## amorphous Ga-Zn mixed oxide with a molar Ga-to-Zn ratio of 2:1, O atom (neighbours Ga at 1.85 Å (which has 4 O), Ga at 1.87 Å (3 O), Zn at 2.17 Å (6 O); 2.92 Å from the defect) at an O vacancy (charge 0; the missing O was bonded to 2 Ga and 1 Zn; nearest metals Ga at 1.5 Å, Ga at 1.7 Å, Zn at 2.2 Å, Ga at 3.2 Å and Ga at 3.3 Å)
DFT-r2SCAN results
remark: not checked against measurements; a learned potential made the glass; with the core hole its sign may differ
initial-state O 1s binding-energy shift (relative to its element's mean in the defect-free film): -0.31 eV
initial-state O 1s binding-energy shift (relative to the same atom without the defect): -0.32 eV

## cubic carbon (C) (Fd-3m), in uniaxial strain normal to (100), lateral lattice held
DFT-r2SCAN results
lowest phonon frequency (over a small supercell's wavevectors without the translations, negative if imaginary, at 21% tensile strain): 15.44 THz
lowest phonon frequency (over a small supercell's wavevectors without the translations, negative if imaginary, at 30% tensile strain): 8.43 THz

## an isolated pair of neutral Sb and La atoms, lowest electronic state found, relative to the separate atoms
scalar-relativistic Hartree-Fock results
remark: not checked against measurements
interaction energy (1.4 Å apart): 77.23 eV
interaction energy (1.5 Å apart): 54.86 eV
interaction energy (1.6 Å apart): 38.76 eV
interaction energy (1.8 Å apart): 19.27 eV
interaction energy (2 Å apart): 8.808 eV
interaction energy (2.2 Å apart): 3.567 eV

## N on O's site in amorphous Ga-Zn oxide (Ga:Zn = 1:5), at an O site originally bonded to Ga at 1.80 Å, Ga at 1.82 Å, Zn at 1.96 Å
DFT-HSE06 results
remark: a learned potential made the glass; not checked against measurements, and a related check on crystals missed; a single hole may be bound too weakly; one site in one model; includes a lasting rearrangement of the glass
effective correlation energy U: 0.99 eV

## bare Mo(110), reaction Ru(EtCp)2 → C14H17Ru* + H* (by C-H scission; Ru(EtCp)2 = bis(ethylcyclopentadienyl)ruthenium) at a full inhibitor layer of (dimethylamino)trimethylsilane (bound by SiMe3(NMe2) → SiC5H14N* + ½ H2; 2.0 per nm²), 1.54 nm² cell
rev-vdW-DF2//r²SCAN+rVV10 results
remark: not checked against measurements; the inhibitors move aside, over an unknown barrier
transition-state energy (relative to the separated reactants): 0.81 eV
activation barrier (from the adsorbed state): 1.48 eV
shift of the transition-state energy by the inhibitor (inhibited less uninhibited surface, each at its best site): 3.51 eV
reaction energy (from the separated reactants to the adsorbed products): -0.15 eV

## free-standing HfO₂ slab (parent phase: tetragonal P42/nmc, orientation: (100), cation layers: 8), indexed on a 3.6 × 3.6 × 5.2 Å cell, with 3 NH3 taken up on each face per 37 Å² cell
LDA on r²SCAN+rVV10 geometries results
remark: not checked against measurements; some molecules are loosely bound and turn easily; sensitive to the arrangement of H
magnitude of the difference between its faces' vacuum levels: 0.05 eV

## zinc-blende gallium arsenide (F-43m), Ga vacancy, charge -2, spin 1/2, about C3v symmetry, nucleus: Ga with 4 As at 2.45 to 2.46 Å, 4.73 Å from the atom with the most spin, mean of 3 alike
DD-PBE0 on HSE06 geometries results
remark: sensitive to the k-mesh
net spin on the atom (in its Voronoi cell): -0.001 electrons

## [Co(C₃H₅O₃)(H₂O)₅]⁺ in aqueous solution, octahedral, quartet, ligand bound by 1 carboxyl O, protonated at alcohol O; ligand, in any protonation state: L-lactate
ωB97M-V/SMD//B3LYP-D4 with 12 explicit outer waters results
total intrinsic atomic orbital charge on the outer waters: 0.26 e

## amorphous In-Ga-Zn oxide (In:Ga:Zn = 3:1:1), Zn atom (bonded to 4 O; 3.14 Å from the defect) at interstitial H (charge -1; as a hydroxyl; nearest metals In at 2.7 Å, In at 2.8 Å, In at 2.9 Å, Ga at 2.9 Å and Zn at 3.1 Å)
HSE06 on r²SCAN geometries results
remark: such values missed their lab check; a learned potential made the glass; it may ionize in a larger cell; metals trap two of the electrons, and in HSE06 such forms are almost never as stable as charge +1; includes a lasting rearrangement of the glass
quadrupole coupling C_Q of ⁶⁷Zn: 32.0 MHz

## gas-phase dissociative ionization e⁻ + ZrMe → Zr⁺ + CH3 + 2 e⁻
CCSD(T)//ωB97X-D3(BJ) results
remark: not checked against measurements; a ground state's spin is unsure; spin-contaminated; an atom's spin-orbit lowering may be too small
thermochemical threshold energy at 0 K: 9.19 eV

## the reaction CH3CH(CH3)CH3* → CH3CH(CH2)CH3* + H* on Al-terminated γ-TiAl(110)
harmonic transition-state theory on optB88-vdW//rev-vdW-DF2 results
remark: the same calculation in rev-vdW-DF2 missed its lab check on barriers; a lower minimum than the products' lies just after the saddle
log10 of the backward rate constant in s⁻¹ (300 °C, per site at unit coverages): 1.1

## aqueous cleavage of the Si-O bond of Si(OH)3-OB(OH)3⁻ (a cluster model of borosilicate glass) by HF with H3O⁺, 3 further explicit waters, etchant at 1 mol/L, its parts already together, an alternative to the lowest path found, associative path
PBE0-D3(BJ)/SMD//B3LYP-D4 results
remark: this method missed its lab check
Gibbs energy barrier at 25 °C (largest rise from the reactants or any minimum reached first): 61.6 kJ/mol

## gas-phase dissociation Hdmae⁺ → (CH3)2NCHCH2OH + H⁺, parent molecule: 2-dimethylaminoethanol
ωB97M-V//ωB97X-D3(BJ) results
remark: not checked against measurements
dissociation energy at 0 K: 9.71 eV

## Σ25(534)[11-2] symmetric tilt GB in bcc Fe
DFT-r2SCAN results
remark: r2SCAN probably overstates its magnetism
shortest Fe-Fe distance: 2.29 Å

## acetic acid adsorbed on Si(100)-(2×1), with one Cl on each dimer atom, coverage 0.85 per nm², intact
r²SCAN+rVV10 results
net Bader charge on the adsorbate: 0.00 e
vacuum level shift on adsorption: -0.53 eV

## OH-terminated SiO₂(101) (α-cristobalite, single silanols, 4.9 OH nm⁻²), etch step (*O)2HfF2 + HF(g) → (*O)HfF3 + *OH (HF breaking the Hf-O back bond; once the site has reacted with 1 HF; Hf in place of the reacting Si atom; the site also has a dative bond to *OH), 1.63 nm² cell
r²SCAN+rVV10 results
remark: the saddle covers only part of the step
change in the cell's outward dipole (at the transition state, from the surface before the step): -0.04 e Å

## beta-silicon nitride, interstitial C, charge 0, Cs symmetry, atom: the defect's C, with 1 N and 3 Si as neighbours
RPBE at r²SCAN's lattice results
single-atom (Einstein) wavenumber (stiffest axis, with all other atoms held): 845 cm-1

## cubic vanadium (V) (Im-3m), interstitial N, most stable site, N next to 6 V, N taken from N2 gas
DFT-r2SCAN results
remark: this method missed its lab check on heats of solution; run without spin, though r2SCAN would give the crystal moments
solution energy (without zero-point energy): -3.27 eV
solution energy (with zero-point energy): -3.24 eV

## TaCp adsorbed on N-terminated ε-TaN(10-11)
optB88-vdW//rev-vdW-DF2 results
remark: the same calculation in rev-vdW-DF2 missed its lab check
formation energy (against Ta(s), CH4(g) and H2(g)): 3.89 eV

## gas-phase dissociation TiEtCl3⁺ → TiEtCl2⁺ + Cl
ωB97M-V//ωB97X-D3(BJ) results
remark: not checked against measurements
dissociation energy at 0 K: 2.48 eV

## an O vacancy with added H and F near the interface of amorphous Al2O3 on amorphous InGaZnO4, 0.4 Å into the amorphous Al2O3 from interface 2
HISS results
remark: one site in one model; shallow levels aren't counted
stable charge across the gap of amorphous InGaZnO4: 2 e

## single Hf atom on free-standing ML 1H-WSe₂ with one empty Se column, at the transition state for passing through
r²SCAN+rVV10 results
deformation energy of the sheet: 7.63 eV

## 4H-SiC (P63mc), C on Si's site next to F on C's site, 4H polytype, charge -1, Cs symmetry, local vibrational mode: the only one, mostly of atoms other than the defect's C and F, in a phonon gap
HSE06 at r²SCAN's lattice results
remark: its lab check passed, but had no case like this
harmonic wavenumber: 733 cm-1

## Cu₂O(100) with 5.6×10¹⁴ cm⁻² bridging OH (copper native oxide model), reaction Ru(C6H6)(chd) → C12H13Ru* + H* (by C-H scission, and then H2O leaves to the gas, taking the surface's OH with it; Ru(C6H6)(chd) = (benzene)(1,3-cyclohexadiene)ruthenium), 1.43 nm² cell
rev-vdW-DF2//r²SCAN+rVV10 results
remark: not checked against measurements
reaction energy (from the separated reactants to the adsorbed products, with the surface annealed): -0.64 eV
reaction energy (from the separated reactants to the separated products, with the surface annealed): -0.03 eV
desorption energy of the gaseous product: 0.61 eV

## reaction Ru(hfac)2(CO)2* → Ru(hfac)2(CO)* + CO* on Ru(0001), hfac: hexafluoroacetylacetonate
RPBE//rev-vdW-DF2 results
remark: the top lies below the separated reactants or products
energy of the transition state relative to the gas-phase reactant: 0.56 eV

## gas-phase reaction SiCl4(thf) → SiCl4 + THF, thf: tetrahydrofuran
CCSD(T)//PBE0-D3(BJ) results
remark: not checked against measurements; a ligand is only loosely held
bond dissociation enthalpy at 298 K: 14.7 kJ/mol

## gas-phase dissociative electron attachment e⁻ + As(OMe)3 → As(OMe)2 + OCH3⁻
B2GP-PLYP-D3(BJ)//ωB97X-D3(BJ) results
remark: not checked against measurements
thermochemical threshold energy at 0 K: 1.81 eV

## cubic boron arsenide, S atom occupying an As lattice site
DD-RSH-CAM results
remark: this method missed its lab check
transition level above valence band (+1/0): 1.70 eV
transition level below conduction band (+1/0): 0.09 eV

## 8-formula-unit perovskite SrTiO₃ cell containing 1 Sr in place of Ti and 1 vacant O site, lowest arrangement found, stress-free, space group P1, pseudocubic axes a ≤ b ≤ c
r²SCAN+rVV10 results
remark: not checked against measurements; the cell is polar, so this may be a frozen ferroelectric's response; omits the quantum motion that keeps real SrTiO3 non-polar; includes local shifts around the defects
ionic polarization from formal charges: 28.1 μC/cm²

## third transition state in the aqueous cleavage of the Si-N bond of Si(NH2)3-NHSi(CH3)3 (a cluster model of SiCN) by water, 3 further explicit waters, in pure water, associative path; at this point: H transfer
B3LYP-D4/C-PCM results
Si-N distance (bond to the leaving group): 2.010 Å
magnitude of the imaginary frequency: 687 cm-1

## Hf-doped layered hexagonal GaN with charge-compensating cation vacancies (Hf on 12.5%, vacancies on 4.17% of cation sites), layers held flat, stress-free, one quasi-random Ga40Hf6N48 cell
DFT-PBEsol results
remark: not checked against measurements
lattice constant a: 3.358 Å
lattice constant c: 4.697 Å

## low-density a-InGaZnO₄ (5.53 g/cm³) with interstitial O, at a site where it rests at charge 0 as a peroxide ion, with O bonded to Zn at 2.05 Å, Zn at 2.05 Å, Zn at 2.35 Å, and O bonded to Zn at 2.14 Å, In at 2.20 Å, In at 2.26 Å
DD-PBE0 results
remark: a learned potential made the glass; not checked against measurements, and a related check on crystals missed; one site in one model
transition level below conduction band (0/-2): 1.46 eV
transition level above valence band (0/-2): 2.22 eV